Crystal & Space group & Functional & Result \\
\hline
Pb₃GeBr₈ & R-3m, no. 166 & r2SCAN+rVV10 & Pb 6s orbital occupancy per atom 2.0; occupied Pb 6s band centre relative to the VBM -6.58 eV; Pb 6p orbital occupancy per atom 1.4; Ge 4s orbital occupancy per atom 2.0; occupied Ge 4s band centre relative to the VBM -6.13 eV; Ge 4p orbital occupancy per atom 1.6 \\
BaRhIn₃ & Cmmm, no. 65 & r2SCAN & Ba 5p orbital occupancy per atom 5.9; barium 5p band centre (filled states only, Fermi level at zero) -13.81 eV; Rh 4d orbital occupancy per atom 8.5; rhodium 4d band centre (filled states only, Fermi level at zero) -2.12 eV; In 5s orbital occupancy per atom 1.2; indium 5s band centre (filled states only, Fermi level at zero) -5.40 eV \\